Computed values

Cu$_2$PdSr$_2$ (#15) was studied in DFT-r2SCAN, where its formation energy from the elements equals -0.21 eV/atom.
Within DFT-r2SCAN, NbRuRhAu (Pmmm) is found to have a formation energy from the elements of -0.25 eV/atom.
Within r²SCAN+U, sarcopside Fe3(PO4)2 (P21/c) is found to have a formation energy from the elements of -2.16 eV/atom.
AcNd$_2$K$_3$Te$_6$ (#12) was studied in r²SCAN+rVV10, where its formation energy from the elements equals -1.70 eV/atom.